hybrid DFT (HSE06) predicts that Sr replacing Hf (SrHf) in ZrHfO4 [P-1, no. 2] (ordered phase of the alloy) (remark: this charge state isn't settled) has a nearest-neighbor Sr-O distance (charge state +2) of 2.31 Å and an off-center displacement of Sr (charge state +2) of 0.77 Å.
hybrid DFT (HSE06) gives Sr replacing Al (SrAl) in normal spinel Al2MgO4 a nearest-neighbor Sr-O distance (charge state +1) of 2.23 Å, an off-center displacement of Sr (charge state +1) of 0.00 Å, a nearest-neighbor Sr-O distance (charge state 0) of 2.25 Å, an off-center displacement of Sr (charge state 0) of 0.08 Å, a nearest-neighbor Sr-O distance (charge state -1) of 2.29 Å and an off-center displacement of Sr (charge state -1) of 0.01 Å.